DFT results

Q: What does r2SCAN give for BaPbSrCaTe4 (P2/m, #10)?
A: The mean distance from Ba to its 6 nearest neighbours is 3.410 Å and the mean distance from Pb to its 6 nearest neighbours is 3.385 Å.

Q: What does HSE06 give for Ba2HfSe4 (P2_1/m, #11)?
A: The mean distance from Ba to its 6 nearest neighbours is 3.376 Å.

Q: What does HSE06 give for BaSr2CaS4 (Cmmm, #65)?
A: The mean distance from Ba to its 6 nearest neighbours is 3.130 Å.

Q: What does HSE06 give for Cs4BaCaCl4IBr3 (Amm2, #38)?
A: The mean distance from Ba to its 6 nearest neighbours is 3.043 Å.

Q: What does HSE06 give for BaSr3Hf2Se8 (Pm, #6)?
A: The mean distance from Ba to its 6 nearest neighbours is 3.300 Å and the mean distance from Sr to its 6 nearest neighbours is 3.232 Å.

Q: What does r2SCAN give for Ba3Mg2As4 (C2/m, #12)?
A: The mean distance from Ba to its 6 nearest neighbours is 3.408 Å.

Q: What does PBEsol give for Ba4Sr2N3H3 (C2/m, #12)?
A: The mean distance from Ba to its 6 nearest neighbours is 2.796 Å and the mean distance from Sr to its 6 nearest neighbours is 2.693 Å.

Q: What does HSE06 give for BaSrZr2As4O16 (C2/m, #12)?
A: The mean distance from Ba to its 6 nearest neighbours is 2.770 Å and the mean distance from Sr to its 6 nearest neighbours is 2.686 Å.